Calculated properties

1. Ca4N2S (space group Cmcm): an estimate of the branch point (r2SCAN+rVV10) height of the branch point above the valence-band top 0.97 eV
2. strontium trisulfide (SrS3) (space group Pmma): an estimate of the branch point (r2SCAN) height of the branch point above the valence-band top -0.31 eV
3. InGaO3 II: an estimate of the branch point (r2SCAN) height of the branch point above the valence-band top 2.89 eV
4. Zn8TeSe7 (space group F-43m): an estimate of the branch point (r2SCAN) height of the branch point above the valence-band top 1.09 eV
5. PbGa2O4 (space group Ama2): an estimate of the branch point (r2SCAN) height of the branch point above the valence-band top 2.36 eV
6. BaAs2P (space group C2/m): an estimate of the branch point (r2SCAN) height of the branch point above the valence-band top 0.14 eV
7. InAl2P3 (space group Imm2): an estimate of the branch point (r2SCAN+rVV10) height of the branch point above the valence-band top 0.73 eV
8. MgZn4Se5 (space group I-4): an estimate of the branch point (r2SCAN) height of the branch point above the valence-band top 1.45 eV
9. Ba4Bi2O (space group I4mm): an estimate of the branch point (r2SCAN+rVV10) height of the branch point above the valence-band top 0.38 eV
10. InGa2N3 (space group Cm): an estimate of the branch point (r2SCAN+rVV10) height of the branch point above the valence-band top 1.47 eV
11. GaGeSe (space group R-3m): an estimate of the branch point (r2SCAN+rVV10) height of the branch point above the valence-band top -0.14 eV
12. BaSnS3 (space group P21/c): an estimate of the branch point (r2SCAN+rVV10) height of the branch point above the valence-band top 1.60 eV
13. Cd3Te2S (space group P3m1): an estimate of the branch point (r2SCAN) height of the branch point above the valence-band top 0.74 eV
14. chalcopyrite cadmium silicon arsenide: an estimate of the branch point (r2SCAN) height of the branch point above the valence-band top 0.24 eV
15. InAl2N3 (space group Cmc21): an estimate of the branch point (r2SCAN) height of the branch point above the valence-band top 2.36 eV
16. In7GaP8 (space group F-43m): an estimate of the branch point (r2SCAN+rVV10) height of the branch point above the valence-band top 0.51 eV
17. Zn2TeSe (space group R3m): an estimate of the branch point (r2SCAN+rVV10) height of the branch point above the valence-band top 0.66 eV
18. Mg2Si2AsP3 (space group C2): an estimate of the branch point (r2SCAN) height of the branch point above the valence-band top 0.71 eV
19. orthorhombic zinc silicon nitride: an estimate of the branch point (r2SCAN) height of the branch point above the valence-band top 2.42 eV
20. SrIn2P2 (space group P63/mmc): an estimate of the branch point (r2SCAN+rVV10) height of the branch point above the valence-band top -0.29 eV
21. zinc cyanamide (ZnCN2) (space group I-42d): an estimate of the branch point (r2SCAN) height of the branch point above the valence-band top 1.73 eV
22. BaCdO2 (space group Pnma): an estimate of the branch point (r2SCAN+rVV10) height of the branch point above the valence-band top 1.72 eV
23. TlIn2GaTe4 (space group I222): an estimate of the branch point (r2SCAN) height of the branch point above the valence-band top 0.14 eV
24. CdIn2GeN4 (space group I-42m): an estimate of the branch point (r2SCAN) height of the branch point above the valence-band top 1.44 eV